one In atom on free-standing pristine graphene, at 4% biaxial tension (where it lands) was studied in r²SCAN+rVV10 (remark: the spin state depends on the k-mesh), where its Hirshfeld spin population of In, N↑ − N↓ equals 0.00 μ_B and its spin moment of the whole cell (N↑ − N↓) equals 0.0 μ_B.